Calculated properties

Compound & Space group & System & Theory & Remark & Result \\
\hline
tetragonal PdRh$_4$Ti$_5$ & P4/mmm, no. 123 & (110) surface, 8.2 Å film & LDA & - & work function 4.04 eV \\
rhombohedral Y$_2$SiSe & R$\bar{3}$m, no. 166 & (11$\bar{2}$0) surface, 8.1 Å film & LDA & doubtful: it includes the strain energy of another functional's geometry & surface energy 1.45 J/m2 \\